{"formula": "monoclinic ScCuZn3", "sg": "P2_1/m", "xc": "r2SCAN", "electric field gradient V_zz at Sc [×10²¹ V/m²]": 0.88, "Sc-site field-gradient asymmetry parameter": 0.33, "magnitude of the Sc quadrupole coupling constant [MHz]": 4.67, "highest Sc NQR frequency [MHz]": 0.990, "electric field gradient V_zz at Cu [×10²¹ V/m²]": 1.19, "Cu-site field-gradient asymmetry parameter": 0.20}
{"formula": "orthorhombic Ba3GaAlSi2", "sg": "Imm2", "xc": "r2SCAN", "intensity reflection coefficient at 450 nm [%]": 44, "intensity reflection coefficient at 550 nm [%]": 40, "intensity reflection coefficient at 633 nm [%]": 40, "intensity reflection coefficient at 650 nm [%]": 41}
{"formula": "orthorhombic Zn3MnO4", "sg": "Pmn2_1", "xc": "r²SCAN+U", "Zn 3d orbital occupancy per atom": 9.9, "centroid of the occupied Zn 3d PDOS (E_VBM = 0) [eV]": -5.30, "Mn 3d orbital occupancy per atom": 5.2, "centroid of the occupied Mn 3d PDOS (E_VBM = 0) [eV]": -2.34, "O 2p orbital occupancy per atom": 5.4, "centroid of the occupied O 2p PDOS (E_VBM = 0) [eV]": -3.74}
{"formula": "tetragonal BaAu2O2", "sg": "I4_1/amd", "xc": "r2SCAN", "Ba 5p orbital occupancy per atom": 5.9, "centroid of the occupied Ba 5p PDOS (E_VBM = 0) [eV]": -12.40, "Au 5d orbital occupancy per atom": 9.4, "centroid of the occupied Au 5d PDOS (E_VBM = 0) [eV]": -3.09, "O 2p orbital occupancy per atom": 5.1, "centroid of the occupied O 2p PDOS (E_VBM = 0) [eV]": -3.61}
{"formula": "Co4PtGa5", "sg": "P4/mmm", "xc": "r2SCAN", "volume per atom [Å^3/atom]": 12.3}
{"formula": "tetragonal Y4Au3In", "sg": "P4/mmm", "xc": "r2SCAN", "In 5p orbital occupancy per atom": 2.7, "mean energy of the filled indium 5p states measured from the Fermi level [eV]": -1.99}
{"formula": "tetragonal TiAgZnIn", "sg": "P4mm", "xc": "r2SCAN", "electronic DOS at the Fermi energy [per eV per atom]": 0.31}
{"formula": "rhombohedral CsSeF6", "sg": "R-3m", "xc": "r2SCAN", "mean Bader charge on cesium atoms [e]": 0.97, "mean Bader charge on selenium atoms [e]": 2.78, "mean Bader charge on fluorine atoms [e]": -0.62}
{"formula": "KAg2PSe3S", "sg": "Cm", "xc": "r²SCAN+rVV10 shifted to the HSE06 gap", "calculated optical absorption onset relative to E_g [eV]": 1.18, "optical absorption edge at 10 μm⁻¹ (direct transitions only) [eV]": 3.04, "direct absorption coefficient at 589 nm [per μm]": 0.018, "limiting efficiency of a 0.5-micrometre-thick solar cell based on the direct absorption spectrum [%]": 5.4}
{"formula": "tetragonal Sc4NiRu", "sg": "P4/mmm", "xc": "r2SCAN", "minimum Sc–Ni interatomic distance [Å]": 2.71, "minimum Sc–Ru interatomic distance [Å]": 2.73}
{"formula": "Ba2Pt3CuSb4", "sg": "P-4m2", "xc": "r2SCAN", "Ba 5p orbital occupancy per atom": 6.0, "mean energy of the filled barium 5p states measured from the Fermi level [eV]": -13.50, "Pt 5d orbital occupancy per atom": 9.2, "mean energy of the filled platinum 5d states measured from the Fermi level [eV]": -3.44, "Cu 3d orbital occupancy per atom": 9.8, "mean energy of the filled copper 3d states measured from the Fermi level [eV]": -2.83}
{"formula": "cubic K2PdHgH6", "sg": "Fm-3m", "xc": "r²SCAN shifted to the HSE06 gap", "direct absorption coefficient at 589 nm [per μm]": 28, "limiting efficiency of a 0.5-micrometre-thick solar cell based on the direct absorption spectrum [%]": 30.6}